[r²SCAN] Ca4Al2Si2O11 in C2: density = 3.63 g/cm^3, energy relative to competing phases = 35 meV per atom, crystal binding energy relative to isolated atoms = 6.23 eV per atom
[r2SCAN with the RPA's correction] WMo in Fd-3m, neutral W vacancy: RPA-corrected vacancy formation energy of the most electronegative element = 3.65 eV